Calculated properties

[r2SCAN] rhombohedral Ni2PdPtTe6 in R3: volume = 23.3 A^3/atom
[r2SCAN+rVV10 shifted to the HSE06 gap] InIrCl6 in C2: n(589 nm, E ⊥ ab) = 1.97, a-axis refractive index at 589 nm = 2.08, index of refraction for b-polarized light (589 nm) = 2.08